Calculated properties

Task: estimate the GGA-PBEsol result for AlRe₈Ti₂Zr (P3m1, #156).
Answer: formation energy -0.17 eV per atom

Experimentally, Fe5Si3 (P63/mcm) has an ordered moment of 1.05 μB (Mn5Si3 type, for Fe, one of two inequivalent Fe sites).
Q: What does optB86b-vdW give for η-Fe₅Si₃?
A: The density of states within about 0.4 eV of the Fermi level is 0.939 states/eV per atom, the spin polarisation near the Fermi level is -37.55 % and the largest spin moment on one atom is 1.747 μB.